Crystal & Symmetry & Case & Theory & Remark & Result \\
\hline
monoclinic HfO2 & P21/c, no. 14 & F–Si complex (F_i–Si_Hf), charge -1, C1 symmetry, local vibrational mode: the 2nd highest of 4, mainly a stretch of O-Si & DFT (r2SCAN) & its lab check passed, but had no case like this & harmonic vibrational frequency 1038 cm^-1; harmonic vibrational frequency with silicon-30 substituted for the defect's silicon-28 atom 1025 cm^-1; harmonic wavenumber after ¹⁶O → ¹⁸O isotopic substitution of one oxygen atom 1.60 Å from the defect's silicon 1018 cm^-1 \\
α-cristobalite SiO2(101) surface with 4.9 single silanol groups per nm² & - & band of the O-H stretch of hydrogen-bonded OH bonded to Si (the higher in wavenumber of 2 such; one mode per cell) at the reacting site after the step O-H* + Mo(NtBu)2(NMe2)2 → O-Mo(NtBu)2(NMe2)* + HNMe2, 1.6 nm² cell & r2SCAN+rVV10 & such values missed their lab check in r2SCAN+rVV10; the product may have lower forms & harmonic frequency 3608 cm^-1; harmonic frequency with H replaced by D 2629 cm^-1 \\
diamond cubic Si & - & C–Sn complex (C_i–Sn_Si), charge +1, Cs symmetry, local vibrational mode: the 2nd highest of 2 & RPBE at r2SCAN's lattice & - & ω_harm (64-site cell, 1 k-point) 777 cm^-1 \\
pristine Ru(0001) slab & - & band of the rock of CH3 bonded to C (mixed with the twist of CH2 bonded to C and S; the higher in wavenumber of 2 such; one mode per cell) at the reacting site after the step EtSH → SEt* + H* (EtSH dissociates at a bond to H), 1.0 nm² cell & rev-vdW-DF2 & such values missed their lab check in r2SCAN+rVV10; the product may have lower forms & harmonic frequency 1205 cm^-1 \\
β-Si3N4(0001) with 6.0 NH2 and 6.0 NH per nm² & - & band of the wag of NH2 bonded to two Si (one mode per cell) at the reacting site after the step N-MoF5* + NH3 → N-MoF4(NH2)* + HF (earlier: MoF6 binds at N-H and loses F as HF; one surface proton had also moved), 1.5 nm² cell & DFT (PBEsol) & such values missed their lab check in r2SCAN+rVV10; the product may have lower forms & harmonic frequency 1229 cm^-1 \\
hydroxylated α-Al2O3(0001) (15.3 bridging OH/nm²) & - & band of the bend of OH bonded to two Al (mixed with the rock of CH3 bonded to Si; the 2nd highest in wavenumber of 3 such; 2 modes per cell) at the reacting site after the step O-H* + SiMe3Cl → O-SiMe3* + HCl, 1.4 nm² cell & DFT (PBEsol) & such values missed their lab check in r2SCAN+rVV10; the product may have lower forms & intensity-weighted mean harmonic frequency 830 cm^-1 \\
zinc blende SiGe & F-43m, no. 216 & H–Sn complex (H_i–Sn_Ge), an ordered alloy, charge -1, C3v symmetry, local vibrational mode: the 4th highest of 4, mostly of atoms other than the defect's H, in a phonon gap & DFT (r2SCAN) & its lab check passed, but had no case like this; the cell may be too small & harmonic vibrational frequency 261 cm^-1; ω_harm (²⁸Si → ³⁰Si at one Si 1.61 Å from defect H) 254 cm^-1 \\
pristine Cu(111) slab & - & band of the N-C stretch of C bonded to two C and N (mixed with the skeletal bend at C bonded to two C and N; C-C stretch of CH bonded to two C; one mode per cell) at the reacting site after the step aniline → NHPh* + H* (aniline dissociates at a bond to H), 0.9 nm² cell & r2SCAN+rVV10 & such values missed their lab check in r2SCAN+rVV10; the product may have lower forms & harmonic frequency 1238 cm^-1; harmonic frequency with H replaced by D 1181 cm^-1 \\
wurtzite GaN & - & Li–Ca complex (Li_Ga–Ca_Ga), charge -2, Cs symmetry, local vibrational mode: the 2nd highest of 5 found about its light atoms, mainly a stretch of N-Li, in a phonon gap & DFT (r2SCAN) & its lab check passed, but had no case like this; the defect has a further local mode, which wasn't calculated; further local modes may be missing & harmonic vibrational frequency 476 cm^-1; harmonic mode frequency ω (defect Li as ⁶Li instead of ⁷Li) 489 cm^-1; harmonic vibrational frequency with one ¹⁴N atom 2.04 Å from the defect's Li replaced by ¹⁵N 469 cm^-1 \\
InGaZnO4 & P2/m, no. 10 & O interstitial, Ga and Zn ordered in rows, charge 0, C1 but nearly Cs symmetry, local vibrational mode: the only one, mainly a stretch of O-O & HSE06 at r2SCAN's lattice & its lab check passed, but had no case like this & harmonic vibrational frequency 1081 cm^-1 \\
4H-SiC(0001):OH (1 OH per top Si) & - & gain peak (mostly the umbrella of CH3 bonded to Si) in the infrared difference spectrum (after less before, reacting groups only, field normal to the surface, 20 cm-1 line width) of the step O-H* + SiMe3(NMe2) → O-SiMe3* + HNMe2, 1.0 nm² cell & r2SCAN+rVV10 & an idealized termination; the product may have lower forms & harmonic frequency 1276 cm^-1 \\